Simulation summary

amorphous In-Ga-Zn-O (In:Ga:Zn = 1:1:2), Zn atom (bonded to 5 O; to 4 O without the defect; 2.47 Å from the defect) at interstitial H (charge +1; as a hydroxyl; nearest metals Zn at 2.2 Å, Zn at 2.4 Å, Zn at 2.5 Å, Ga at 2.5 Å and In at 2.7 Å) / r2SCAN (remark: such values missed their lab check; a learned potential made the glass; the sign means little, as η is near 1) / C_Q (e²qQ/h) of ⁶⁷Zn 21.2 MHz / EFG asymmetry parameter η 0.93
amorphous In-Zn oxide (In:Zn = 1:5), Zn atom (bonded to 4 O; 3.55 Å from the defect) at an O vacancy (charge 0; the missing O was bonded to 1 In and 4 Zn; nearest metals Zn at 1.7 Å, Zn at 1.7 Å, In at 2.3 Å, Zn at 2.3 Å and Zn at 2.4 Å) / HSE06 on r2SCAN geometries (remark: such values missed their lab check; a learned potential made the glass; it may ionize in a larger cell) / C_Q (e²qQ/h) of ⁶⁷Zn -11.6 MHz
amorphous In-Ga-Zn oxide (In:Ga:Zn = 1:3:2), Zn atom (bonded to 4 O; 2.56 Å from the defect) at interstitial H (charge +1; as a hydroxyl; nearest metals Ga at 2.5 Å, Zn at 2.6 Å, Zn at 2.6 Å, Zn at 2.7 Å and Zn at 2.7 Å) / HSE06 on r2SCAN geometries (remark: such values missed their lab check; a learned potential made the glass; the sign means little, as η is near 1) / C_Q (e²qQ/h) of ⁶⁷Zn 25.3 MHz
amorphous In-Ga-Zn oxide (In:Ga:Zn = 1:3:6), Zn atom (neighbours O at 1.97, 2.04 and 2.12 Å; H at 1.58 Å; nearest metal Zn at 2.78 Å; 1.58 Å from the defect) at an O vacancy holding two H (charge 0; as two H on metals; the missing O was bonded to 1 Ga and 3 Zn; nearest metals Ga at 1.9 Å, Zn at 2.0 Å, Zn at 2.0 Å, Zn at 2.3 Å and Ga at 3.4 Å) / HSE06 on r2SCAN geometries (remark: such values missed their lab check; a learned potential made the glass; the sign means little, as η is near 1) / C_Q (e²qQ/h) of ⁶⁷Zn 34.9 MHz / EFG asymmetry parameter η 0.91
amorphous InGaZnO₄ quenched at 270 K/ps, Zn atom (bonded to 3 O; 2.96 Å from the defect) at interstitial H (charge -1; as a hydroxyl; nearest metals Ga at 2.5 Å, In at 2.7 Å, Zn at 3.0 Å, In at 3.4 Å and In at 3.5 Å) / r2SCAN (remark: such values missed their lab check; a learned potential made the glass; it may ionize in a larger cell; metals trap two of the electrons, and in HSE06 such forms are almost never as stable as charge +1) / C_Q (e²qQ/h) of ⁶⁷Zn 49.7 MHz / EFG asymmetry parameter η 0.23
amorphous In-Zn oxide (In:Zn = 1:1), Zn atom (bonded to 4 O; 2.90 Å from the defect) at interstitial H (charge +1; as a hydroxyl; nearest metals Zn at 2.5 Å, In at 2.6 Å, In at 2.6 Å, Zn at 2.6 Å and Zn at 2.9 Å) / r2SCAN (remark: such values missed their lab check; a learned potential made the glass; includes a lasting rearrangement of the glass) / C_Q (e²qQ/h) of ⁶⁷Zn -23.5 MHz / EFG asymmetry parameter η 0.55
amorphous In-Ga-Zn oxide (In:Ga:Zn = 2:1:3), Zn atom (bonded to 5 O; 2.26 Å from the defect) at interstitial H (charge +1; as a hydroxyl; nearest metals Zn at 2.3 Å, Zn at 2.4 Å, Ga at 2.5 Å, In at 2.9 Å and In at 2.9 Å) / r2SCAN (remark: such values missed their lab check; a learned potential made the glass) / C_Q (e²qQ/h) of ⁶⁷Zn 22.7 MHz / EFG asymmetry parameter η 0.45
amorphous In-Ga-Zn-O (In:Ga:Zn = 5:1:3), Zn atom (bonded to 4 O; 2.37 Å from the defect) at interstitial H (charge +1; as a hydroxyl; nearest metals Zn at 2.4 Å, In at 2.5 Å, In at 2.8 Å, In at 3.0 Å and In at 3.1 Å) / LAK on r2SCAN geometries (remark: such values missed their lab check; a learned potential made the glass) / C_Q (e²qQ/h) of ⁶⁷Zn 4.0 MHz